{"compound": "Ni₃Sn", "space_group": "I4/mmm, tetragonal", "method": "r²SCAN", "resistivity times mean free path, ρλ (in the basal plane) [10⁻¹⁶ Ω m²]": 12.77, "resistivity times mean free path, ρλ (along c) [10⁻¹⁶ Ω m²]": 6.085}
{"compound": "HfZrGe", "space_group": "P4/nmm, tetragonal", "method": "PBEsol", "resistivity times mean free path, ρλ (in the basal plane) [10⁻¹⁶ Ω m²]": 14.92, "resistivity times mean free path, ρλ (along c) [10⁻¹⁶ Ω m²]": 16.63, "Poisson's ratio (Hill average)": 0.296}
{"compound": "NiIn₂", "space_group": "P4/mmm, tetragonal", "method": "r²SCAN", "resistivity times mean free path, ρλ (in the basal plane) [10⁻¹⁶ Ω m²]": 10.19, "resistivity times mean free path, ρλ (along c) [10⁻¹⁶ Ω m²]": 8.824}
{"compound": "ZrCuSn", "space_group": "P6₃mc, hexagonal", "method": "PBEsol", "resistivity times mean free path, ρλ (in the basal plane) [10⁻¹⁶ Ω m²]": 55.76, "resistivity times mean free path, ρλ (along c) [10⁻¹⁶ Ω m²]": 11.22, "Poisson's ratio (Hill average)": 0.256, "longitudinal speed of sound in a polycrystal [km/s]": 5.046, "transverse speed of sound in a polycrystal [km/s]": 2.888, "elastic Debye temperature [K]": 362.7}
{"compound": "ZrPtPd₂", "space_group": "P4/mmm, tetragonal", "method": "r²SCAN", "resistivity times mean free path, ρλ (in the basal plane) [10⁻¹⁶ Ω m²]": 40.49, "resistivity times mean free path, ρλ (along c) [10⁻¹⁶ Ω m²]": 51.10}
{"compound": "IrPt", "space_group": "R-3m, rhombohedral", "method": "PBEsol", "resistivity times mean free path, ρλ (in the basal plane) [10⁻¹⁶ Ω m²]": 4.372, "resistivity times mean free path, ρλ (along c) [10⁻¹⁶ Ω m²]": 3.873}
{"compound": "W₄MoAl", "space_group": "P4/mmm, tetragonal", "method": "PBEsol", "resistivity times mean free path, ρλ (in the basal plane) [10⁻¹⁶ Ω m²]": 9.991, "resistivity times mean free path, ρλ (along c) [10⁻¹⁶ Ω m²]": 18.67, "Poisson's ratio (Hill average)": 0.349, "longitudinal speed of sound in a polycrystal [km/s]": 4.921, "transverse speed of sound in a polycrystal [km/s]": 2.372, "elastic Debye temperature [K]": 318.8}
{"compound": "Ru₂CuAl₃", "space_group": "P3m1, trigonal", "method": "PBEsol", "resistivity times mean free path, ρλ (in the basal plane) [10⁻¹⁶ Ω m²]": 11.63, "Poisson's ratio (Hill average)": 0.278, "longitudinal speed of sound in a polycrystal [km/s]": 6.337, "transverse speed of sound in a polycrystal [km/s]": 3.515, "elastic Debye temperature [K]": 485.4}
{"compound": "ordered AgGe₀.₅Sn₀.₅", "space_group": "P4/mmm, tetragonal", "method": "PBEsol", "resistivity times mean free path, ρλ (in the basal plane) [10⁻¹⁶ Ω m²]": 8.796, "resistivity times mean free path, ρλ (along c) [10⁻¹⁶ Ω m²]": 10.72, "Poisson's ratio (Hill average)": 0.450, "longitudinal speed of sound in a polycrystal [km/s]": 3.347, "transverse speed of sound in a polycrystal [km/s]": 1.006, "elastic Debye temperature [K]": 127.5}
{"compound": "YScAg₂", "space_group": "P4/mmm, tetragonal", "method": "r²SCAN", "resistivity times mean free path, ρλ (in the basal plane) [10⁻¹⁶ Ω m²]": 11.51, "resistivity times mean free path, ρλ (along c) [10⁻¹⁶ Ω m²]": 14.23}
{"compound": "Ti3In", "space_group": "P4/mmm", "method": "PBEsol", "resistivity times mean free path, ρλ (in the basal plane) [10⁻¹⁶ Ω m²]": 10.44, "resistivity times mean free path, ρλ (along c) [10⁻¹⁶ Ω m²]": 17.43}
{"compound": "MgRh2B2", "space_group": "I4/mmm", "method": "PBEsol", "resistivity times mean free path, ρλ (in the basal plane) [10⁻¹⁶ Ω m²]": 23.48, "resistivity times mean free path, ρλ (along c) [10⁻¹⁶ Ω m²]": 33.68, "Poisson's ratio (Hill average)": 0.303, "longitudinal speed of sound in a polycrystal [km/s]": 6.770, "transverse speed of sound in a polycrystal [km/s]": 3.600, "elastic Debye temperature [K]": 531.0}